Calculated properties

| Compound | Space group | Case | Theory | Result |
|---|---|---|---|---|
| AgCu₉ | #65 | point defect Cᵢ⁰, 50 atoms per supercell | r²SCAN | density of states within about 0.4 eV of the Fermi level 0.281 states/eV per atom |
| YPd₆Zn₅ | #65 | - | PET-MAD-S 1.6 (machine-learned potential) | shear modulus (Hill average) 37.40 GPa; Young's modulus (Hill average) 101.7 GPa; Poisson's ratio (Hill average) 0.359; longitudinal speed of sound in a polycrystal 4.210 km/s; transverse speed of sound in a polycrystal 1.972 km/s; elastic Debye temperature 267.0 K |